Calculated properties

Compound, Symmetry, Case, Theory, Remark, Result
ordered Hf0.5Zr0.5O2, Pc, "F incorporated on the O sublattice next to Sr incorporated on the Hf sublattice, polar orthorhombic phase, Hf and Zr in alternate (001) planes, charge 0, spin 1/2, on the O site with 2 Hf and 1 Zr at a mean 2.11 Å, about C1 symmetry, nucleus: F with 1 Zr at 2.15 Å, 1 Hf at 2.17 Å, 1 Sr at 2.25 Å and 1 O at 2.35 Å, part of the defect, 5.23 Å from the atom with the most spin", DD-PBE0 on HSE06 geometries, this charge is never the stable one; the defect's images may have set the spin's place, Fermi contact hyperfine constant for ¹⁹F -0.28 MHz; anisotropic ¹⁹F hyperfine constant b (A∥ = a + 2b) 2.24 MHz; site spin magnetisation (Voronoi-cell integration) 0.001 electrons
amorphous In-Zn-O with In:Zn = 2:1, -, "Zn atom (bonded to 3 O; to 4 O without the defect; 2.50 Å from the defect) at an O vacancy holding two H (charge +2; as one H on metal and a hydroxyl; the missing O was bonded to 2 In and 2 Zn; nearest metals Zn at 2.2 Å, In at 2.2 Å, Zn at 2.3 Å, In at 2.6 Å and In at 2.9 Å)", DFT-r2SCAN, "not checked against measurements; a learned potential made the glass; includes a lasting rearrangement of the glass; without the cell's charged background, about 0.2 eV higher per unit of positive charge; with the core hole its sign may differ", initial-state zinc 1s core-electron binding energy minus its mean value in the film without defects 0.58 eV; initial-state zinc 1s core-electron binding energy minus that of the same atom without the defect 0.45 eV
bilayer of GaSe-type Ga2SSe (S-Ga-Ga-Se from the bottom) on GaS in AbbA BccB stacking, -, "site letters run upward, cations lowercase and anions uppercase, layers constrained to equal in-plane lattice constants", HSE06 on r²SCAN+rVV10 geometries, not checked against measurements, VBM relative to the vacuum level above (at 0.14 of the way from Γ to K) -6.220 eV; projected weight of the highest-energy valence band state on layer 1 from the bottom 51 %; projected weight of the highest-energy valence band state on layer 2 from the bottom 49 %; vacuum-aligned CBM at M (top-side vacuum reference) -3.464 eV; contribution of layer 1 from the bottom to the conduction band minimum 58 %; contribution of layer 2 from the bottom to the conduction band minimum 42 %
HfSiO4, I41/amd, "N on O's site next to N on O's site, charge -1, spin 1/2, about C1 symmetry, nucleus: O with 1 Si at 1.62 Å and 2 Hf at 2.18 to 2.23 Å, 2.85 Å from the atom with the most spin", PBEsol on HSE06 geometries, this charge is never the stable one, isotropic ¹⁷O hyperfine constant A_iso -7.02 MHz; electron–nuclear dipolar coupling constant T for ¹⁷O (A∥ = A_iso + 2T) -2.68 MHz; site spin magnetisation (Voronoi-cell integration) 0.015 electrons
As_W defect in a free-standing 2H-WSe2 monolayer, -, -, DFT-HSE06, a charge is only barely stable, upper end of the range of stable charges 1 e; lowest thermodynamically stable charge state -1 e
aqueous cleavage of the Ge-O bond of GeH(GeH3)2-OH (a cluster model of germanium) by F⁻, -, "associative pathway, 3 additional explicit waters, etchant concentration 1 mol/L", ωB97M-V/C-PCM//B3LYP-D4, this method missed its lab check; the change with temperature is unreliable, log10(k_Eyring/s⁻¹) per bond at 80 °C with 1 mol/L etchant -0.8
"Pca2₁ ZrO2 with 6.25% Nd on cation sites, compensated by vacancies on 1.56% of O sites", -, "lattice-matched to the polar phase's (111) plane under -2% biaxial strain, own minimum-energy orientation, cation disorder from a single Zr30Nd2O63 SQS", DFT (LDA), not checked against measurements; 4f levels left out, calculated energy band gap (counting any defect levels) 3.6 eV
In2O3 with an amorphous structure, -, "In atom (bonded to 5 O; 2.76 Å from the defect) at interstitial H (charge -1; as H on metal; nearest metals In at 1.9 Å, In at 2.8 Å, In at 2.8 Å, In at 3.1 Å and In at 3.5 Å)", LAK on r²SCAN geometries, "such values missed their lab check, which had only other elements; a learned potential made the glass; usually not the lowest form at this charge", QCC C_Q for In-115 264 MHz
amorphous hydrogenated silicon-rich nitride (SiN:H) with 13 atomic percent hydrogen (simulation cell Si52N56H16), -, "reaction Si-N + HCl → Si-Cl + H-N of one molecule with one Si-N bond, at one 1.73 Å bond picked as typical, with the attacked Si bonded to 1 H, 2 N and 1 Si, and the leaving N to 3 Si at angles of 108° and 127° to the bond", rev-vdW-DF2 on r²SCAN+rVV10 geometries, the same calculation in r2SCAN+rVV10 missed its lab check on reaction energies; the glass is a bond-switching model; the attacked bond doesn't fully break, ΔEr with respect to the isolated gas molecule and the empty glass host (exothermic if < 0) 0.87 eV
amorphous HfO2 sandwiched between Ti3AlC(001) electrodes, -, Al atom (bonded to 1 Cl at 2.24 Å and 8 Ti at 2.66 to 3.20 Å; bonded to the added Cl; 0.3 Å into the electrode from the electrode's outer plane) at Cl on O's site (1.9 Å into the amorphous HfO2 from the electrode's outer plane) in a stack, PBEsol ΔSCF on r²SCAN geometries, atoms' shifts narrowly missed their lab check; one small model of the interface; the stack's own moments are left out; the frozen core made Al's shifts 12% off in test molecules, "defect-induced shift in the Al 2p binding energy of the same atom -0.27 eV; Al 2p binding-energy shift excluding final-state screening, vs. the same atom with no defect -0.11 eV; final-state (screening) contribution to the Al 2p binding energy shift relative to the same atom in the defect-free structure -0.16 eV"
second reaction intermediate (IM2) in the aqueous-phase Si–O scission of the SiO2 model cluster Si(OH)2F-OSiH3 by HF, -, "2 further explicit waters, etchant at 1 mol/L, associative path; at this point: adduct", B3LYP-D4/C-PCM, -, d(Si–O) for the bond to the leaving group 1.874 Å
gas-phase dissociative electron attachment e⁻ + SbCl3(OMe2) → SbCl2(OMe2)⁻ (as loosely held pieces) + Cl, -, -, r²SCAN-D4//ωB97X-D3(BJ), not checked against measurements; a ground state's spin is unsure, thermodynamic energy threshold E_thr at 0 K 1.75 eV
clean (100)-oriented TiN surface, -, "C atom (bonded to O and S, and to N of the surface) of intact adsorbed COS, θ = 0.86 nm⁻²", r²SCAN on r²SCAN+rVV10 geometries, -, "C Bader charge (ground state) 1.00 e; atoms-in-molecules (AIM) charge on C with the core vacancy present and its charge counted -0.17 e; screening electrons gained by the adsorbate with the core hole (Bader count, which overstates charge transfer) 1.45"
H3PO4-induced Ti–O bond scission in TiF3-OSi(OH)3 (a cluster representing titanium silicate) in water, -, "plus 3 explicit H2O, etchant conc. 1 M, route beginning with attachment of the incoming group to the metal", ωB97M-V/SMD//B3LYP-D4, "this method missed its lab check; includes the metal's uptake of water; the metal may hold too few waters; forms with a further bridge, which can be much lower, were left out", "electronic energy of the reactant complex relative to the isolated reactants -117.7 kJ mol⁻¹; electronic energy of TS1 (Ti–O bond formation) relative to the isolated reactants -81.4 kJ mol⁻¹; electronic energy of intermediate I1 (bond retained, non-aqua ligand newly attached to the metal) measured from the separated-reactant limit -126.6 kJ mol⁻¹; electronic energy of TS2 (H transfer) relative to the separated reactants -101.8 kJ mol⁻¹; electronic energy of the second intermediate (bond intact, new non-water ligand on the metal) relative to separated reactants -114.5 kJ mol⁻¹; electronic energy of the third saddle point (Ti-O breaking) relative to the separated-reactant limit -76.4 kJ mol⁻¹"
amorphous Ga-Zn-O with Ga:Zn = 5:1, -, "Ga atom (bonded to 5 O; 2.59 Å from the defect) at interstitial H (charge +1; as a hydroxyl; nearest metals Ga at 2.3 Å, Ga at 2.5 Å, Zn at 2.6 Å, Ga at 2.6 Å and Zn at 3.1 Å)", DFT-r2SCAN, "not checked against measurements; a learned potential made the glass; without the cell's charged background, about 0.2 eV higher per unit of positive charge; with the core hole its sign may differ", initial-state gallium 1s core-electron binding energy minus its mean value in the film without defects -0.16 eV; initial-state gallium 1s core-electron binding energy minus that of the same atom without the defect 0.12 eV
hydroxylated (-111) face of monoclinic-phase HfO2 with singly coordinated OH at 2.3 nm⁻² and bridging OH at 2.3 nm⁻², -, "band of the Hf-O stretch of OH bonded to Hf (one mode per cell) at the reacting site before the step O-H* + MoOCl4 → O-MoOCl3* + HCl, 1.3 nm² per periodic cell", r²SCAN+rVV10, "other bonds also changed, which the equation doesn't show", mean internuclear distance r of the bonds taking part in the stretch 2.037 Å; axial component of the bond's Cartesian interatomic force constant 12.6 eV/Å²
the gas-phase dissociative electron attachment e⁻ + Y(iPr)Cl2 → Y(iPr)Cl + Cl⁻, -, -, ωB97M-V//ωB97X-D3(BJ), not checked against measurements, thermodynamic energy threshold E_thr at 0 K 1.86 eV
bare Ir(111), -, "C atom (in C4H10AlO; bonded to H, O and 2 C) of the adsorbed product of the step AlMe2(OiPr) → AlMe(OiPr)* + Me*, coverage 0.98 per nm²", r²SCAN ΔSCF on r²SCAN+rVV10 geometries, not checked against measurements; the product may have lower forms, "core-level C 1s binding-energy shift (relative to C bonded to H, O and 2 C in gaseous AlMe2(OiPr), after adding the adsorbate-free surface's work function) -0.67 eV; initial-state part of the C 1s shift (relative to C bonded to H, O and 2 C in gaseous AlMe2(OiPr), after adding the adsorbate-free surface's work function) 1.52 eV; final-state (screening) part of the C 1s shift (relative to C bonded to H, O and 2 C in gaseous AlMe2(OiPr), after adding the adsorbate-free surface's work function) -2.19 eV"
BaF2(111), -, "reaction Ba(Me2amd)2* → Ba vacancy + Ba(Me2amd)2(g) (Me2amd = N,N'-dimethylacetamidinate) at a top Ba atom (originally bonded to 7 F), 1.48 nm² cell", ωB97M-V//r²SCAN+rVV10, not checked against measurements, desorption energy of the etching product 5.09 eV
reaction of Ru(OH)2F3 with H2O to form Ru(OH)3F2 and HF in the gas phase, -, -, ωB97M-V//ωB97X-D3(BJ), -, Eckart tunneling correction factor for the highest transition state at 100 °C 1.4; Eckart tunneling correction factor for the highest transition state at 200 °C 1.3; Eckart tunneling correction factor for the highest transition state at 300 °C 1.2; Eckart tunneling correction factor for the highest transition state at 400 °C 1.1
Ta4N5, I4/m, H diffusing interstitially, PBEsol on rescaled r²SCAN geometries, not checked against measurements, migration energy for three-dimensional diffusion excluding zero-point energy 2.03 eV; migration energy Em for three-dimensional diffusion including r2SCAN ZPE 1.95 eV
reaction Si2Cl6* → 2 SiCl3* on Si/Ti-terminated C54-TiSi2(131) (axes a < b < c), -, -, r²SCAN+rVV10//rev-vdW-DF2, not checked against measurements, reaction energy with each species adsorbed separately -2.84 eV
amorphous In-Ga-O with In:Ga = 2:1, -, "O atom (bonded to 4 In; 2.80 Å from the defect) at an O vacancy (charge +2; the missing O was bonded to 3 In and 1 Ga; nearest metals In at 2.3 Å, Ga at 2.4 Å, In at 2.5 Å, In at 3.2 Å and Ga at 3.5 Å)", LAK on r²SCAN geometries, such values missed their lab check; a learned potential made the glass, ¹⁷O quadrupolar coupling constant C_Q -3.32 MHz
amorphous In-Zn oxide (In:Zn = 5:1), -, "Zn atom (bonded to 5 O at 1.94 to 2.25 Å), defect-free, quenched sample 5", HSE06 on r²SCAN geometries, such values missed their lab check; a learned potential made the glass, C_Q(⁶⁷Zn) -21.8 MHz
clean Al(111), -, "one impact of a neutral 25 eV Ar atom, normal incidence, aimed 0.1 Å from the topmost Al atom, impact parameters 0.10 Å to top-layer Al and 1.54 Å to Al lying 2.5 Å below the top, slab temperature 0 K, at maximum force on the projectile", DFT-r2SCAN, "not checked against measurements; one trajectory, not a mean", "relative potential energy (reference: substrate at rest, projectile far from the surface) 11.48 eV"
the aqueous oxidation of the Ge-Ge bond of GeH3-GeH3 (a cluster model of germanium) by H2O2 with F⁻, -, "3 further explicit waters, etchant at 1 mol/L, its parts already together, one-step oxidation", LC-ωPBE-D3(BJ)/SMD//B3LYP-D4, this method missed its lab check, "relative Gibbs energy of the pre-reactive complex (25 °C, separated reactants as zero) 18.9 kJ mol⁻¹; transition-state Gibbs free energy relative to separated reactants, formation of 2 Ge-O bonds with Ge-Ge and O-O cleavage and H transfer at 25 °C 188.4 kJ mol⁻¹; relative free energy of the product complex (PC) at 25 °C, with the sum of the isolated reactants set to zero -324.2 kJ mol⁻¹"
"hydroxylated (101) surface of α-cristobalite SiO2, 4.9 OH nm⁻², all single silanols", -, "reaction O-Sb(OEt)2* + H → O-Sb(OEt)* + EtOH (ligand's removal by a hydrogen atom; following O-H* + Sb(OEt)3 → O-Sb(OEt)2* + EtOH; the grafted Sb is bonded to one O of the surface), in-plane supercell area 1.63 nm²", HSE06-D3(BJ)//r²SCAN+rVV10, not checked against measurements; a lower path may exist, activation barrier from the adsorbed state 0.56 eV; transition-state energy relative to the separated reactants 0.54 eV; reverse activation energy from the adsorbed products 2.17 eV; effective energy barrier including the desorption step (largest climb from any state to any later state) 0.84 eV
unfunctionalized MgO(100), -, "ordered monolayer of the alcohol C18H38O (R-OH → RO* + H*, R = octadecyl, H* on a surface anion), areal density 3.25 nm⁻², 2-molecule supercell", r²SCAN+rVV10 on rev-vdW-DF2 geometries, "not checked against measurements; protons moved, so the layer isn't quite the equation's product", reaction energy per molecule relative to the uncoated surface and gas-phase molecules (negative = favorable) -2.30 eV
amorphous TiSi2O6, -, "one CO molecule, at one cell's bottleneck, in a ring of 2 Ti, 4 Si and 6 O atoms, centred 1.91 Å from the nearest atom of the undisturbed glass, closest contact O to O 2.55 Å", r²SCAN on r²SCAN+rVV10 geometries, not checked against measurements; a learned potential made the glass, "permeation activation energy EP (maximum along the most favorable pathway through the glass, measured from the free gas) 1.21 eV"
interstitial H in amorphous In-Sn-Zn-O with an In:Sn:Zn atomic ratio of 1:1:1, -, "N = 150 atoms, sample 6", HSE06 + transition-state theory with r²SCAN prefactors, "a learned potential made the glass; the activation energy is too high, to judge by measurements on In-Ga-Zn oxides", "log10 D (cm²/s) at 100 °C, q = +1 -19.7; log10 D (cm²/s) at 200 °C, q = +1 -15.8; log10 D (cm²/s) at 300 °C, q = +1 -13.3; log10 D (cm²/s) at 400 °C, q = +1 -11.5"
thermal ALD cycle Mo(C6H6)(CO)3 / purge / H2 / purge for Mo on Mo(110), -, "doses: 10 Pa for 2 s then 100 Pa for 10 s, with 5 s purges", a mean-field microkinetic model on optB88-vdW//rev-vdW-DF2 (worse than guessing on published processes), "this model missed its lab check; the model has no sink for the precursor's carbon, so any that stays limits growth; self-limited growth, with solid C favoured; the precursor alone deposits more if its residues can form a compound; not yet steady", net Mo deposition per ALD cycle at 300 °C 0.18 atoms/nm²; net Mo deposition per ALD cycle at 400 °C 1.9 atoms/nm²
regular aluminum–tin bond near the interface of amorphous Al2O3 on SnO(001), -, "0.7 Å into the SnO from interface 1, total charge 0, reaction: Al-Sn + HF → Al-F + H-Sn", r²SCAN+rVV10, "one path at one site in one model; may include a change elsewhere in the stack; more than one step, with one saddle converged; not checked against measurements", energy of the transition state with respect to the neutral site plus free HF 1.15 eV